First-principles data

Task: estimate the r2SCAN+rVV10 result for Ca3In2Cl8 [C2/m].
Answer: bulk modulus 19 GPa

Task: estimate the r²SCAN result for CaRhBi [Pnma] (no spin).
Answer: volume 23.2 Å³/atom

Q: What does r2SCAN+U+rVV10 give for Ni7MnO16 [P-3m1]?
A: The density is 5.13 g/cm³ and the energy above competing phases is 164 meV/atom.

Q: What does the study of adsorption in the RPA (on RPBE's orbitals and r2SCAN's structures) give for the (10-14) La2MgMnO6 surface [R-3] (sites: 1)?
A: The adsorption energy of CO in the RPA is -0.16 eV.

Task: estimate the r²SCAN result for the (110) TaNi surface [Cmcm] (no spin).
Answer: surface energy 2.69 J/m2

Q: What does r2SCAN+U (on a learned potential's structures, which DFT didn't relax again where its forces were small, with any size correction from that potential's own relaxations) give for wolframite-type MnMoO4 [P2/c]?
A: The migration barrier for O by vacancies along the easiest path is 0.83 eV.

Task: estimate the r2SCAN+D3 result for the (110) surface of CdAs2 [I4122].
Answer: semilocal ionisation energy 4.43 eV and semilocal electron affinity 3.80 eV

Task: estimate the r2SCAN+U result for BaSrNiWO6 [P4/nmm].
Answer: volume 12.8 Å³/atom

Task: estimate the r2SCAN+rVV10 result for (XeF2)8(PF5)(IF5)7 [I4].
Answer: net magnetic moment 0.00 μB/atom

Q: What does r²SCAN give for FeIr3 [Pm-3m]?
A: The formation energy is -0.08 eV/atom.

Task: estimate the GGA-PBEsol result for the (10-12) WCo surface [P63/mmc] (no spin).
Answer: surface energy 3.64 J/m2

Task: estimate the r²SCAN result for carbon in an interstitial position (C_i) in V2SiO7 [Pa-3].
Answer: volume that one added C atom takes up 10.4 Å³ and change of the cell's net moment with one C atom added 4 μB

Q: What does r²SCAN give for a neutral palladium monovacancy (VPd) in C15 SrPd2?
A: The change of the net moment by a vacancy is 0.00 μB.

Task: estimate the r²SCAN result for the (10-10) Nb2MnFe3 surface [P63/mmc] (slab: large).
Answer: adsorption energy of H by r2SCAN -1.083 eV

Q: What does r²SCAN give for a neutral oxygen monovacancy (VO) in double perovskite Ca2ScNbO6?
A: The change of the net moment by a vacancy is 0.00 μB.

Q: What does r²SCAN give for ordered VTe0.0625Se0.9375 [Fmm2]?
A: The largest atomic moment is 2.40 μB, the magnetisation is 0.00 T and the lead of parallel spins over the best other order is -227 meV per magnetic atom.

Task: estimate the r²SCAN result for Lu15ScZr16O56 [C2].
Answer: net magnetic moment 0.00 μB/atom

Task: estimate the r2SCANh result for Sr7Cu16VSi8Se32 [P1].
Answer: volume 23.4 Å³/atom

Q: What does TASK give for LaAuO3 [C2/m]?
A: The theoretical excess of the least direct gap over the band gap in TASK is 0.02 eV.

Task: estimate the HSE06 result for Mg(IO3)2 [P21].
Answer: theoretical band gap 5.13 eV

Q: What does r²SCAN give for the (11-3) surface of HoRh3As2 [C2/m]?
A: The work function is 4.37 eV.

Task: estimate the r²SCAN result for the (021) ScTi2N surface [Cmmm].
Answer: surface energy 1.93 J/m2

Task: estimate the r²SCAN result for Ni2GaGe3 [C2221].
Answer: bulk modulus 127 GPa

Q: What does r²SCAN give for the (10-14) surface of ZrTaC2 [R-3m] (remark: on (10−14), with the saddle 0.36 eV below the gas)?
A: The barrier to splitting gaseous H2O in r2SCAN is 0.00 eV.